Computed values

- cubic TiN (No. 225), triangular-microfaceted close-packed step (B step) between Ti-terminated (111) terraces, 1 ML step without reconstruction, from vicinal (221) (w<sub>terrace</sub> = 8.6 Å), 2nd most stable step-edge termination at mid-range μ in PBEsol, CN_min = 2 (Ti), ΔN_N = −0.33 per period referenced to bulk and terraces, at the 4-coordinate Ti site, neighbour cutoff 2.53 Å: PBEsol displacement Δz from the ideal bulk site along the outward normal of the vicinal surface -0.14 angstrom, mean signed deviation of bond lengths from their bulk values -2.1 %, ε<sub>d</sub> − E<sub>F</sub> (occupied states only) -2.87 eV